formula	system	functional	remark	result
surface reaction Zn(C2H5)2_ads → Zn(C2H5)_ads + C2H5_ads on Ru(0001) with an O precoverage of 9.8 × 10¹⁴ atoms/cm²	A = 1.02 nm²	harmonic transition-state theory on RPBE//rev-vdW-DF2	it may split as it lands; may be too fast, as any rise to the separated fragments isn't counted; the reactant is unbound in this method, so this means little	log10(k1/s⁻¹), forward step, T = 200 °C 11.7; log10(k1/s⁻¹), forward step, T = 300 °C 12.0; log10(k1/s⁻¹), forward step, T = 400 °C 12.1
otherwise H-passivated (110) surface of Si	band of the Si-H stretch of SiH bonded to three Si (mixed with the As-H stretch of AsH2 bonded to Si; 3 modes per cell) at the reacting site after the step AsH3(g) → AsH2* + H* (at two bonded surface atoms (bare Si and bare Si)), simulation cell of 1.3 nm²	r2SCAN+rVV10	not checked against measurements; the product may have lower forms	out-of-plane IR intensity per cell 20 km/mol
Zr3Al as a non-crystalline solid	formed by rapid cooling of the melt	GGA-PBEsol	a learned potential made the glass	Al–Al distance of closest approach 2.52 Å; min. Al-to-Zr NN distance 2.68 Å; Zr–Zr distance of closest approach 2.57 Å
beta-Ga2O3 (010) (clean surface)	Cl atom (bonded to 2 Ga of the surface) of reacted Cl2 (split into Cl (on O) and Cl (on Ga)), adsorbed at a surface density of 0.73 × 10¹⁴ per cm²	r2SCAN+rVV10	the surface is metastable, as it has a lower form; other products may be lower	minimum Cl–Ga bond distance to the substrate 2.25 Å; maximum Cl–Ga bond distance to the substrate 2.43 Å; height above the topmost non-hydrogen atom of the adsorbate-free surface 1.6 Å